Computed values

AlB2-type magnesium diboride (space group P6/mmm)
functional: DFT-r2SCAN
density of electronic states g(E) within roughly 0.4 eV on either side of the Fermi level: 0.213 states/eV per atom

HfAgGe2 (space group P4/nmm), Sn substituting for Ge (next to 4 Ge and 4 Hf), 1 in 16
functional: DFT-PBEsol
density of electronic states g(E) within roughly 0.4 eV on either side of the Fermi level: 0.387 states/eV per atom

Pd17PtTe12 (space group Amm2)
functional: DFT-PBEsol
density of electronic states g(E) within roughly 0.4 eV on either side of the Fermi level: 0.531 states/eV per atom

Ir7In (space group Fm-3m), B_i^0 center, 32-atom cell
functional: optB88-vdW
density of electronic states g(E) within roughly 0.4 eV on either side of the Fermi level: 0.805 states/eV per atom

Ni2Cu4Al9 (space group P-3m1), Co_Cu center (next to 8 Al and 3 Ni), 1 in 12
functional: r2SCAN+rVV10+SOC
density of electronic states g(E) within roughly 0.4 eV on either side of the Fermi level: 0.196 states/eV per atom

Hf4Ti3C3N4 (space group R3m), B_C center (site 3 of 3), 16.7% B
functional: r2SCAN+SOC
density of electronic states g(E) within roughly 0.4 eV on either side of the Fermi level: 0.297 states/eV per atom

Ti6VRh5 (space group C2/m), Au_Rh center (next to 4 Rh, 8 Ti and 2 V), 1 in 15
functional: DFT-PBEsol
density of electronic states g(E) within roughly 0.4 eV on either side of the Fermi level: 0.942 states/eV per atom

In2AlBSb4 (space group P1)
functional: DFT-PBEsol
density of electronic states g(E) within roughly 0.4 eV on either side of the Fermi level: 0.108 states/eV per atom